With r2SCAN+U, we obtain for orthorhombic PbBi2Fe2TiO9 (space group Cmm2) an a-axis hole mass mh,a of 0.59 mₑ, a hole eff. mass (b direction) of 0.68 mₑ and a mh* along c of 2.5 mₑ.

With r2SCAN meta-GGA, we obtain for trigonal ordered Rb0.5K1.5MoO4 (space group P-3m1) a ΔHf of -2.2 eV/atom.

With r2SCAN meta-GGA, we obtain for Ba4Sn2O (space group P21/m) (remark: elastically unstable) an elastic stiffness C11 of 47.9 GPa, an elastic stiffness C12 of 8.5 GPa, an elastic stiffness C13 of 14.5 GPa, an elastic stiffness C22 of 31.7 GPa, an elastic stiffness C23 of 11.8 GPa and an elastic stiffness C33 of 45.6 GPa.

Calculations on tetragonal CsRb2I2Br (space group I4/mmm) with r2SCAN+rVV10 yield an E above hull of 24 meV per atom, a cohesive energy per atom of 2.95 eV/atom, a calculated density of 3.67 g/cm3 and a formation energy per atom including spin-orbit coupling of -1.798 eV/atom.

With r2SCAN+U+rVV10, we obtain for trigonal RbTlWCl6 (space group P-31c) a principal EFG component Vzz at the W site of 31.5 ×10²¹ V/m², an EFG asymmetry parameter η at the W site of 0.00, a principal EFG component Vzz at the Cl site of 12.9 ×10²¹ V/m², an EFG asymmetry parameter η at the Cl site of 0.25, a Cl NQCC (absolute value) of 25.5 MHz and a max. NQR freq. (Cl) of 12.9 MHz.

With r2SCAN meta-GGA, we obtain for monoclinic Rh6IrCu (space group C2/m) a principal EFG component Vzz at the Cu site of 0.77 ×10²¹ V/m², an EFG asymmetry parameter η at the Cu site of 0.82, a Cu NQCC (absolute value) of 4.08 MHz and a max. NQR freq. (Cu) of 2.26 MHz.

Calculations on orthorhombic YAuZn4 (space group Cmcm) with r2SCAN meta-GGA yield an ε″ (interband, 3 eV) of 9.8 and an ε″ (interband, 5 eV) of 7.0.

Calculations on orthorhombic Y5ZrIr6 (space group Immm) with r2SCAN meta-GGA yield an ε″ (interband, 0.5 eV) of 73, an ε″ (interband, 0.75 eV) of 63, an ε″ (interband, 1 eV) of 42, an ε″ (interband, 1.25 eV) of 28, an ε″ (interband, 1.5 eV) of 18 and an ε″ (interband, 2 eV) of 11.

With r2SCAN+rVV10, we obtain for monoclinic Tl2ZnCl4 (space group P2_1/m) an E above hull of 0.0 meV per atom, a cohesive energy per atom of 3.00 eV/atom, a calculated density of 5.28 g/cm3 and a formation energy per atom including spin-orbit coupling of -1.281 eV/atom.

With r2SCAN+rVV10, we obtain for monoclinic Y3SnSe2 (space group C2/c) an average Bader volume per Y atom of 16.5 Å^3, an average Bader volume per Sn atom of 40.0 Å^3 and an average Bader volume per Se atom of 32.8 Å^3.

Calculations on orthorhombic Zr6In5Sn (space group Immm) with r2SCAN meta-GGA yield a worst-axis resistivity scaling figure of merit ρ0 × λ of 22.8 ×10⁻¹⁶ Ω m².

With r2SCAN+U, we obtain for rhombohedral Ba3Cr2O6 (space group R-3c) a shear modulus μ of 53.2 GPa, a Young's modulus of elasticity of 138 GPa, a negative ratio of transverse to axial strain of 0.30, a calculated density of 6.26 g/cm3, a bulk modulus under hydrostatic loading of 114 GPa and a universal anisotropic index of 0.63.

Calculations on tetragonal CaFePN (space group P4/nmm) with r2SCAN meta-GGA yield a magnetization M of 0.4 μ_B/atom.

Calculations on triclinic LiCl2 (space group P-1) with r2SCAN+rVV10 shifted to the HSE06 gap yield a refractive index at 589 nm for light polarized at 25° to a of 1.61, a refractive index at 589 nm for light polarized at 46° to b of 1.62 and a n(589 nm) at 24° from c of 2.27.

With r2SCAN+rVV10 shifted to the HSE06 gap, we obtain for monoclinic C4H4ClN3 (space group P2_1/c) a long-wavelength limit of the optical refractive index n∞ of 1.77, an ε∞ of 3.13, an optical constant n at 589 nm of 1.81, an optical birefringence (λ → ∞) of 0.407, a birefringence at a wavelength of 589 nm of 0.456 and an Abbe's number of 24.

With r2SCAN+rVV10 shifted to the HSE06 gap, we obtain for orthorhombic C3H5N3O5Sr (space group Ima2) a refractive index na at 589 nm of 1.82, a refractive index at 589 nm for light polarized along b of 1.87 and a c-axis refractive index at 589 nm of 1.56.

With r2SCAN meta-GGA, we obtain for TlBe2PuF8 (space group R-3) a spontaneous magnetization of 0.32 T.

With HSE06 hybrid DFT, we obtain for monoclinic Ti2O(PO4)2 (space group C2/m) a theoretical Eg (direct) of 4.40 eV and a theoretical band gap in the presence of spin-orbit coupling of 4.28 eV.

With r2SCAN meta-GGA, we obtain for monoclinic NiRu3Sb8 (space group P2/m) a mean net atomic charge of Ni from Bader analysis of -0.20 e, a mean net atomic charge of Ru from Bader analysis of -0.41 e and a mean net atomic charge of Sb from Bader analysis of 0.18 e.

Calculations on monoclinic LiGaI4 (space group P2_1/c) with r2SCAN+rVV10 shifted to the HSE06 gap yield a refractive index at 589 nm for light polarized along b of 2.12, a n(589 nm) at 38° from c of 2.15 and a refractive index at 589 nm for light polarized at 40° to a of 2.18.

With r2SCAN+U, we obtain for AgNiInF6 (space group P-31c) a paramagnetic Curie–Weiss temperature of -0.82 K.

With r2SCAN meta-GGA, we obtain for monoclinic Fr2CeAg2Te4 (space group C2/m) a r2SCAN band gap without spin-orbit coupling of 0.23 eV.

Calculations on cubic Y4Pd12In (space group Im-3m) with r2SCAN meta-GGA (remark: metallic, and in good metals electrons carry most of the heat) yield a B/G of 4.59, a speed of sound (longitudinal) of 4.27 km s⁻¹, a transverse wave speed cT of 1.76 km s⁻¹, a Debye velocity of 1.99 km s⁻¹, a Debye temperature of 226 K and a minimum lattice contribution to the thermal conductivity of 0.63 W/(m·K).

With r2SCAN shifted to the HSE06 gap, we obtain for cubic NH4BPO4F (space group P2_13) a direct-transition absorption onset at α = 10 × 10⁴ cm⁻¹ of 9.45 eV, a direct-transition absorption coefficient α(589 nm) of 0.00 per μm and an ideal solar cell efficiency for a 0.5 μm thick absorber with direct absorption only of 0.0 %.